Within DFT-PBEsol, Mn6GaSn2Si3 (Cmmm) is found to have a maximum distance from Mn to its first-shell neighbors of 2.781 Å. Within DFT-r2SCAN, MnCoNi4 (Pmm2) is found to have a maximum distance from Mn to its first-shell neighbors of 2.571 Å.